{"compound": "BiSbSe2Te", "space_group": "P2/m", "method": "DFT-LDA", "remark": "doubtful: the gap is so narrow that the bands may be inverted", "hole mass (harmonic mean over directions) [m_e]": 0.082}